DFT results

## CaLaFeSbO₆ [P2₁, No. 4]
r2SCAN+U results
frequency of the lowest-lying optic mode at the zone centre: 91 1/cm

## Ni2FeSbO6 [R3]
r2SCAN+U results
frequency of the lowest-lying optic mode at the zone centre: 169 1/cm

## BaZnO2 [P3121]
r2SCAN+rVV10 results
frequency of the lowest-lying optic mode at the zone centre: 78 1/cm
maximum phonon frequency ω_max at Γ (with NAC): 640 1/cm

## La₃FeO₆ [Cmc2₁, No. 36]
r2SCAN results
frequency of the lowest-lying optic mode at the zone centre: 67 1/cm